Calculated properties

| compound | symmetry | system | theory | result |
|---|---|---|---|---|
| NiMoTiHf | - | (110) slab, approx. thickness 9 Å, Pt instead of the outermost Ni | r²SCAN | work function 4.5 eV |
| Ni4CaBaGe2(11-20) surface | P-6m2 | t_film = 6.1 Å | r²SCAN+rVV10 | work function 3.3 eV |
| NiAsS | P213 | neutral S-on-As antisite, 24-atom cell | GGA-PBEsol | density of states within about 0.4 eV of the Fermi level 0.517 states/eV per atom |
| Hf5IrNi2 | Fmmm | neutral B interstitial, 32-atom cell, from the pure elements | GGA-PBEsol | defect formation energy 0.2 eV |